Calculated properties

When K3AuSe2 (space group R-3c) is calculated with PBEsol, the lowest Γ-point phonon frequency excluding acoustic modes (imaginary reported as negative) is 47.15 cm^-1, the mean high-frequency relative permittivity is 3.877, the mean long-wavelength refractive index is 1.969 and the optical anisotropy Δn (n_e − n_o) is 0.425.